Calculated properties

L12 TiCo3(1 1 1) surface, thickness t = 10.2 Å by MEAM (force field) => surface energy 2.35 J/m2
wurtzite indium nitride(11-20) surface, thickness t = 3.5 Å by SevenNet-0 (machine-learned potential) => surface energy 1.00 J/m2
In2PSb (space group R3m), (11-20) surface, 4.4 Å film by DFT-PBE (remark: doubtful: it includes the strain energy of another functional's geometry) => surface energy 0.31 J/m2
CaCd2C3N6(0 1 0) surface (space group #12), thickness t = 10.7 Å by DFT (LDA) (remark: doubtful: it includes the strain energy of another functional's geometry) => surface energy 0.68 J/m2
wurtzite magnesium telluride(11-20) surface, thickness t = 6.8 Å by DFT-PBEsol => surface energy 0.36 J/m2
palladium nickel silicide PdNiSi2 (space group #31), (1 0 0) slab, thickness t = 10.2 Å by DFT-PBE (remark: doubtful: it includes the strain energy of another functional's geometry) => surface energy 1.68 J/m2
NbW (space group Cmmm), (100) surface, 6.4 Å film by PET-MAD-S 1.6 (machine-learned potential) => surface energy 3.37 J/m2
magnesium metasilicate(0 0 1) surface (space group #12), thickness t = 22.2 Å by SevenNet-0+D3(BJ) (machine-learned potential) => surface energy 1.76 J/m2
CaF2 (space group Pnma), (001) surface, 13.9 Å film by revTPSS (remark: doubtful: it includes the strain energy of another functional's geometry) => surface energy 0.54 J/m2; vs experiment: CaF2 (fluorite, Fm-3m): surface energy = 0.45 J/m² (controlled cleavage)
ordered Sn0.5Si0.5C(1 1 0) surface (space group #122), thickness t = 6.7 Å by PET-OMat-S (machine-learned potential) => surface energy 2.19 J/m2
K4BePAs(11-20) surface (space group #160), thickness t = 8.5 Å by DFT-PBE => surface energy 0.32 J/m2
ruthenium nickel germanide RuNiGe2 (space group #31), (0 1 0) slab, thickness t = 5.7 Å by DFT-PBEsol (remark: doubtful: it includes the strain energy of another functional's geometry) => surface energy 2.58 J/m2
ordered Sc0.5Al0.5N(0 0 1) surface (space group #141), thickness t = 6.3 Å by WC (remark: doubtful: it includes the strain energy of another functional's geometry) => surface energy 1.52 J/m2
NbO2 (space group C2/m), (100) surface, 6.1 Å film by MACE-MPA-0 (machine-learned potential) => surface energy 1.04 J/m2
intermetallic SrAuBi(11-20) surface (space group #194), thickness t = 9.8 Å by SevenNet-0 (machine-learned potential) => surface energy 0.37 J/m2
CsCl-type cobalt aluminide(1 1 0) surface, thickness t = 10.0 Å by SevenNet-l3i5 (machine-learned potential) => surface energy 1.83 J/m2
LaNi2SiGe(1 1 0) surface (space group #107), thickness t = 6.2 Å by DFT (LDA) (remark: doubtful: it includes the strain energy of another functional's geometry) => surface energy 1.64 J/m2
hafnium zirconium nitride HfZr2N3 (space group #12), (1 0 0) slab, thickness t = 13.7 Å by DFT-PBE => surface energy 1.38 J/m2
HfTiGe2 (space group Amm2), (010) surface, 3.8 Å film by DFT (LDA) => surface energy 2.00 J/m2
lautite (CuAsS), (0 0 1) slab, thickness t = 5.5 Å by DFT-r2SCAN (remark: doubtful: it includes the strain energy of another functional's geometry) => surface energy 0.92 J/m2
PdNiGeSi(0 1 0) surface (space group #31), thickness t = 17.1 Å by DFT-PBE => surface energy 1.26 J/m2
intermetallic Nb3V(1 0 0) surface (space group #51), thickness t = 4.8 Å by DFT-r2SCAN (remark: doubtful: it includes the strain energy of another functional's geometry) => surface energy 2.33 J/m2
ordered Cd0.5Zn0.5Te(11-20) surface (space group #156), thickness t = 9.0 Å by PET-OMAD-S (machine-learned potential) => surface energy 0.22 J/m2
ordered PtGe0.5Si0.5(0 1 0) surface (space group #11), thickness t = 7.4 Å by PET-OMAD-S (machine-learned potential) => surface energy 1.50 J/m2